## potassium tantalum oxide in Pm-3m, cubic, +1% (110) biaxial strain
DFT-PBEsol results
energy relative to the unstrained structure: 2.934 meV/atom
average of the two in-plane principal stresses (tension taken as positive): 3.899 GPa

## Co$_{5}$Ti in F-43m, cubic, +2.25% (001) biaxial strain
DFT (LDA) results
energy relative to the unstrained structure: 11.81 meV/atom
average of the two in-plane principal stresses (tension taken as positive): 7.376 GPa